DFT results

## 4H-SiC, complex of a Si-site vacancy and F at an interstitial site (V_Si–Fᵢ), polytype 4H, quasicubic (k) Si lattice site, defect charge -2, total spin 1/2, point group ≈ Cs
PBEsol on HSE06 geometries results
total carbon spin population: 0.88 electrons
total fluorine spin population: 0.04 electrons
total silicon spin population: 0.08 electrons